DD-PBE0 on HSE06 geometries predicts that a Fe_Ga-Ca_Ga pair in hexagonal GaN (charge -1, spin 5/2, about Cs symmetry, nucleus: Ga with 4 N at 1.94 to 1.96 Å, 3.19 Å from the atom with the most spin, mean of 2 alike) (remark: the isotropic part lacks core polarization) has an isotropic ⁶⁹Ga hyperfine coupling a of 6.64 MHz and an axial ⁶⁹Ga hyperfine coupling b (A∥ = a + 2b) of 0.96 MHz.